Calculated properties

wurtzite-kesterite ZnCu₂SiS₄ by r2SCAN meta-GGA => binding energy Eb of the Frohlich hole polaron 33 meV, large-polaron binding energy for electrons 13 meV
PdFr₂Cl₆ (Fm-3m, #225) by r2SCAN meta-GGA => binding energy Eb of the Frohlich hole polaron 81 meV, large-polaron binding energy for electrons 44 meV
Ga₂MgSiN₄ (I-42m, #121) by r2SCAN meta-GGA => binding energy Eb of the Frohlich hole polaron 123 meV, large-polaron binding energy for electrons 60 meV
chalcopyrite-ordered GaSb₀.₅As₀.₅ by r2SCAN meta-GGA => binding energy Eb of the Frohlich hole polaron 3 meV, large-polaron binding energy for electrons 1 meV
ZrSrN₂ (R-3m, #166) by r2SCAN meta-GGA => binding energy Eb of the Frohlich hole polaron 73 meV, large-polaron binding energy for electrons 56 meV
Ba₃SiO₅ (I4/mcm, #140) by r2SCAN meta-GGA => binding energy Eb of the Frohlich hole polaron 279 meV, large-polaron binding energy for electrons 291 meV
BaSb₂O₆ (P-31m, #162) by r2SCAN meta-GGA => binding energy Eb of the Frohlich hole polaron 317 meV, large-polaron binding energy for electrons 115 meV
marcasite-type RuTe₂ by r2SCAN meta-GGA => binding energy Eb of the Frohlich hole polaron 6 meV, large-polaron binding energy for electrons 9 meV